rev-vdW-DF2 on r2SCAN+rVV10 geometries run on one Pb atom on free-standing graphene with a divacancy whose 4 rim atoms are replaced by O (remark: not checked against measurements; the highest hop lies on one face, not in the crossing) finished: barrier to pass through the sheet from where it lands = 1.78 eV
LAK on r2SCAN geometries run on low-density a-InGaZnO4 (ρ = 5.24 g/cm³), Ga atom (neighbours O at 1.80, 1.84, 1.85 and 1.86 Å; nearest metal In at 2.97 Å; 4.5 Å from the defect) at an O vacancy holding one H (charge 0; as H on metal; the missing O was bonded to 2 Ga and 1 Zn; nearest metals Zn at 1.6 Å, Ga at 1.9 Å, Ga at 2.7 Å, Zn at 2.8 Å and Zn at 3.6 Å) (remark: a learned potential made the glass; this form is never the stable one in HSE06) finished: net s spin on the atom (in its PAW sphere) = 0.003 electrons, net p spin on the atom (in its PAW sphere) = 0.003 electrons, net d spin on the atom (in its PAW sphere) = 0.001 electrons
HSE06 hybrid DFT run on ordered Hf0.5Zr0.5O2 in Pc, complex of the hydrogen interstitial and a substitutional tungsten impurity at the hafnium site, polar orthorhombic phase, Hf and Zr in alternate (001) planes, charge 0, spin 1/2, about C1 symmetry, nucleus: O with 1 W at 2.12 Å, 2 Zr at 2.16 to 2.30 Å and 1 Hf at 2.26 Å, 2.12 Å from the atom with the most spin finished: principal ¹⁷O hyperfine value (smallest in size) = 4.56 MHz, principal ¹⁷O hyperfine value (middle in size) = -7.10 MHz, principal ¹⁷O hyperfine value (largest in size) = 7.15 MHz, core-polarization part of the isotropic ¹⁷O hyperfine coupling = 1.69 MHz
RPBE run on a single Ta adatom on Rh(111), unreacted with the surface (remark: the same calculation in r2SCAN+rVV10 missed its lab check) finished: binding energy against the free atom (positive if bound) = 7.26 eV
BEEF-vdW on rev-vdW-DF2 geometries run on clean Co(0001) single-crystal surface, ordered monolayer of the thiol C11H22S (R-SH → RS* + ½ H2, R = undec-10-enyl), molecular coverage 5.44 nm⁻², 2 per periodic cell (remark: not checked against measurements; uncertain by about 0.2 μB) finished: change in the ferromagnetic slab's spin moment on coating = -0.4 μB per molecule
optB86b-vdW on r2SCAN geometries run on niobium mononitride in P-6m2, Fe impurity, chemical potentials bounded by the elemental phases or spontaneous vacancy formation, competing compounds not considered (remark: the same calculation in r2SCAN missed its lab check) finished: equilibrium activation energy of diffusion by Nb vacancies, from its most stable site (Nb-rich) = 6.05 eV, equilibrium activation energy of diffusion by N vacancies, from its most stable site (Nb-rich) = 6.00 eV, equilibrium activation energy of diffusion by Nb vacancies, from its most stable site (N-rich) = 3.38 eV, equilibrium activation energy of diffusion by N vacancies, from its most stable site (N-rich) = 14.01 eV
RPBE//rev-vdW-DF2 run on atomic H adsorbed on Ir(211) precovered with 2.2 (Cp) per nm², 1.82 nm² cell (remark: the same calculation in rev-vdW-DF2 missed its lab check on clean surfaces; the clean surface's cell may differ in width) finished: change in adsorption energy from the clean surface (positive if weaker) = 0.20 eV
PBE0-D3(BJ)/SMD//B3LYP-D4 with no outer waters run on binding of neutral C6H6O3 to [Hf(OH)4(H2O)2] in water yielding [Hf(C6H5O3)(OH)3(H2O)] and 2 H2O, ligand, in any protonation state: maltolate (remark: not checked against measurements, and ωB97M-V/SMD's mean absolute error on binding constants is 9.3 log units) finished: log10 of the equilibrium constant at 25 °C = 9.3
G0W0@ωB97X-D3(BJ)//ωB97X-D3(BJ) run on gaseous AcOnBu, name: butyl acetate finished: binding energy of occupied level 1 (counted from the highest, with levels of like energy grouped) = 10.6 eV, binding energy of occupied level 2 (counted from the highest, with levels of like energy grouped) = 11.2 eV, binding energy of occupied level 3 (counted from the highest, with levels of like energy grouped) = 12.1 eV, binding energy of occupied level 4 (counted from the highest, with levels of like energy grouped) = 12.2 eV, binding energy of occupied level 5 (counted from the highest, with levels of like energy grouped) = 12.4 eV, binding energy of occupied level 6 (counted from the highest, with levels of like energy grouped) = 13.0 eV
HSE06 hybrid DFT run on Ge vacancy near the SiO2/Si0.5Ge0.5(001) interface (Si0.5Ge0.5 strained to Si), z = 6.2 Å into Si0.5Ge0.5, with z = 0 at interface 2, site surrounded by 2 Ge and 2 Si nearest neighbours (remark: one site in one model; this method missed its lab check) finished: isotropic Si-29 hyperfine coupling of the atom with the most spin (charge state -3) = -472.1 MHz
r2SCAN meta-GGA run on niobium trialuminide in I4/mmm, complex of an aluminum monovacancy and the oxygen interstitial, Al vacancy on the 4d site, D0_22 structure finished: relaxation volume (256-site supercell) = 3.6 Å³, distance from the defect atom to the nearest Al atom = 1.88 Å, distance from the O defect atom to the center of the vacant site = 2.05 Å, Bader charge of the O defect atom = -1.87 e
r2SCAN+rVV10 run on GaN(0001), with three F for every four top Ga atoms, reaction Ga(hfac)* + F* + Hhfac(g) → Ga(hfac)2* + HF(g) at a top Ga atom (originally bonded to 3 N and 3 F), 1.40 nm² cell (remark: not checked against measurements; a state may be metastable; crowded by its periodic images; the polar slab has an unscreened field) finished: reaction energy of the ligand's uptake = 2.09 eV
HSE06 ΔSCF on r2SCAN+rVV10 geometries run on clean 4H-SiC(11-20) surface, surface Si atom (bonded to H and 3 C; level with the adsorbate-free surface's top heavy atom) beside reacted PH3 (split into PH2 (on C) and H (on Si)), surface concentration Γ = 0.93 nm⁻² (remark: its lab check passed, but had no case like this; other products may be lower) finished: core-level Si 2p3/2 binding energy (from the vacuum level of the adsorbate-free surface, calibrated to one measured line) = 105.40 eV, core-level Si 2p3/2 binding-energy shift (relative to the substrate's own line) = -0.16 eV
rev-vdW-DF2//r2SCAN+rVV10 run on MgF2(110), reaction Mg(Me2amd)* + F* → Mg vacancy + MgF(Me2amd)(g) (Me2amd = N,N'-dimethylacetamidinate) at a top Mg atom (originally bonded to 5 F), 1.58 nm² cell (remark: not checked against measurements) finished: desorption energy of the etch product = 4.93 eV
DFT-LDA run on w-AlN with 6.25% Hf and 2.08% compensating vacancies on the cation sublattice, (0001)-oriented film at +2% epitaxial strain, biaxial, one Al44Hf3N48 special quasirandom structure, uniform switching through the hexagonal layered (h-BN-type) phase (remark: not checked against measurements) finished: switching barrier = 191.7 meV per formula unit, energy of the reversed state relative to the start, with the dopants left in place = 1.6 meV per formula unit, spontaneous polarization (half the charge switched along c) = 118.3 μC/cm²
CCSD(T)//ωB97X-D3(BJ) run on gaseous Se(CF3)2, name: bis(trifluoromethyl)selenium (remark: not checked against measurements) finished: adiabatic ionization energy = 10.19 eV, adiabatic electron affinity = 0.76 eV, anion vertical detachment energy = 2.55 eV
HSE06 ΔSCF on r2SCAN geometries run on hafnon (hafnium orthosilicate), complex of silicon on the hafnium site and a substitutional nitrogen impurity at the oxygen site, charge +1, atom: O with 1 N at 1.52 Å, 1 Si at 1.70 Å and 1 Hf at 2.29 Å, 1.5 Å from the defect (remark: such values missed their lab check) finished: core-level O 1s binding-energy shift (relative to the perfect crystal) = 2.20 eV
detailed balance with unit sticking on optB88-vdW//rev-vdW-DF2 run on CH3C(CH2)OH adsorbed on Al/Cu-terminated η2-CuAl(001) (axes b < c < a) (remark: the same calculation in rev-vdW-DF2 missed its lab check on binding energies) finished: log10 of the desorption rate constant in s⁻¹ (200 °C) = -1.3, log10 of the desorption rate constant in s⁻¹ (300 °C) = 2.1, log10 of the desorption rate constant in s⁻¹ (400 °C) = 4.4
HSE06 hybrid DFT run on cubic gallium(III) phosphide, complex of a gallium monovacancy and a substitutional magnesium impurity at the gallium site, ground-state structure at each charge state q (remark: the pair may not be bound; not checked against measurements) finished: transition level above the valence band top at a hydrostatic volume change of -1.5% (-3/-4) = 1.727 eV, transition level above the valence band top at a hydrostatic volume change of +1.5% (-3/-4) = 1.698 eV, transition level above the valence band top at -2% biaxial strain in the (001) plane in the most favourable orientation (-3/-4) = 1.772 eV, transition level above the valence band top at +2% biaxial strain in the (001) plane in the most favourable orientation (-3/-4) = 1.585 eV, transition level above the valence band top at -1% strain under uniaxial stress along [110] in the most favourable orientation (-3/-4) = 1.727 eV, transition level above the valence band top at +1% strain under uniaxial stress along [110] in the most favourable orientation (-3/-4) = 1.679 eV
RPBE ΔSCF on r2SCAN+rVV10 geometries run on bare θ-TaN(0001), ending in Ta, O atom (in C5HF6O2; bonded to C, and to 3 Ta of the surface; one of 2 alike) of reacted hexafluoroacetylacetone (enol) (split into C5HF6O2 (on Ta) and H (on Ta)), surface concentration Γ = 1.12 nm⁻² (remark: not checked against measurements; the surface is metastable, as it has a lower form; other products may be lower) finished: core-level O 1s binding-energy shift (relative to O bonded to C in gaseous Hhfac, after adding the adsorbate-free surface's work function) = -1.19 eV
DD-PBE0 on HSE06 geometries run on diamond cubic silicon in Fd-3m, complex of the manganese interstitial and a gallium substitutional, charge 0, spin 2, about Cs symmetry, nucleus: Si with 3 Si at 2.34 to 2.39 Å, 1 Ga at 2.45 Å and 1 Mn at 2.77 Å, 2.77 Å from the atom with the most spin (remark: the isotropic part lacks core polarization) finished: isotropic ²⁹Si hyperfine coupling a = -6.12 MHz, axial ²⁹Si hyperfine coupling b (A∥ = a + 2b) = -1.03 MHz
RPBE on r2SCAN geometries run on rearranged form of amorphous HfO2 with F, then modified (O replaced by 2 F: 3.3 per nm²), recoil ejection of HfF5 from the surface, HfF5 (bridging ligands included) kicked normal to and out of the surface, 1 Hf-O, 1 Hf-F and 4 F-Hf bonds to the surface, Hf lying 2.21 Å below the top atom, 1.19 nm² lateral cell, 0 K (remark: not checked against measurements; a learned potential made the glass) finished: frozen-atom removal energy (to take neutral HfF5 far away with every atom frozen) = 11.24 eV
TASK on r2SCAN geometries run on InAs (space group F-43m) doped with 2.8×10²⁰ cm⁻³ Y occupying 1.56% of the In sublattice, without spin-orbit coupling, r2SCAN+rVV10 cell size and shape kept as before doping, periodically spaced neutral dopants (remark: the same calculation in HSE06 missed its lab check) finished: calculated change in the band gap on doping (between the host-like band edges) = 0.077 eV
ωB97X-D3(BJ) run on the gas-phase ligand exchange SnCl4 + Al(N(CH3)2)3 → Sn(N(CH3)2)Cl3 + Al(N(CH3)2)2Cl finished: Sn-N distance (new bond in the first product) = 1.98 Å, Sn-N Mayer bond order (new bond in the first product) = 0.97, Hirshfeld charge on the Sn in the first product = 0.58 e, Al-Cl distance (new bond in the second product) = 2.10 Å, Al-Cl Mayer bond order (new bond in the second product) = 1.13, Hirshfeld charge on the Al in the second product = 0.57 e